{"formula": "orthorhombic Hf3Cu8", "sg": "Pnma, orthorhombic", "xc": "r²SCAN", "⟨q_Bader⟩(Hf) [e]": 1.54, "⟨q_Bader⟩(Cu) [e]": -0.58}
{"formula": "cubic IrGa", "sg": "P2_13, cubic", "xc": "r²SCAN", "⟨q_Bader⟩(Ir) [e]": -0.77, "⟨q_Bader⟩(Ga) [e]": 0.77}
{"formula": "cubic VMnFeGe", "sg": "F-43m, cubic", "xc": "r²SCAN", "⟨q_Bader⟩(V) [e]": 0.98, "⟨q_Bader⟩(Mn) [e]": -0.16, "⟨q_Bader⟩(Fe) [e]": -0.43, "⟨q_Bader⟩(Ge) [e]": -0.38}
{"formula": "monoclinic Ca2Ni3Ge2", "sg": "C2/m, monoclinic", "xc": "r²SCAN", "⟨q_Bader⟩(Ca) [e]": 1.35, "⟨q_Bader⟩(Ni) [e]": -0.48, "⟨q_Bader⟩(Ge) [e]": -0.64}